Calculated properties

We ran the study of a defect (r²SCAN+rVV10, against HSE06's band edges) on substitutional N on the O site (NO) in SiOS3 (space group P31) and found that its energy of formation of the defect with the Fermi energy at the gap centre, in the growth limit that favours it is 1.82 eV.
We ran r²SCAN+rVV10 on Hg2Nb2O7 (space group Fd-3m) and found that its average volume per atom is 13.0 Å³/atom.
We ran r²SCAN+rVV10 on MnV4O20As3 (space group P-4) and found that its total magnetic moment per atom is 0.00 μB per atom.
When the magnesium iron oxide MgFeO2 (space group Pmmn) is calculated with r²SCAN+U, the ρ is 4.77 g/cm^3 and the formation energy with respect to competing phases is 22 meV per atom.
We ran DFT (r2SCAN) on the (331) surface of Ni2MnGa intermetallic (space group Fm-3m) and found that its work function is 4.37 eV.
When the cadmium aluminum tantalum oxide Cd2AlTaO6 (space group R-3) is calculated with DFT (r2SCAN), the compression modulus is 209 GPa.
When the (001) surface of RhGeRuTe3 (space group P21) is calculated with r²SCAN+rVV10, the surface energy γ is 0.83 J/m^2.
When MoAs23Te12Se24 (space group Pm) is calculated with r²SCAN+rVV10, the total magnetic moment per atom is 0.00 μB per atom.
When Ga2VO8As (space group P3221) is calculated with r²SCAN+rVV10, the ρ is 3.93 g/cm^3, the formation energy with respect to competing phases is 36 meV per atom and the E_coh per atom is 5.07 eV per atom.
When Cu3As (space group I-43d) is calculated with DFT (r2SCAN), the formation energy per atom is 0.00 eV per atom. Experimentally, Cu3As (phase not stated) has a formation enthalpy of -2.8 kcal/mol (298 K).
We ran r²SCAN+U on Mo3P4O14 (space group P1) and found that its compression modulus is 65 GPa.
We ran r²SCAN+rVV10 on Al7Ga6MoSb6As7Cl (space group R3) and found that its total magnetic moment per atom is 0.00 μB per atom.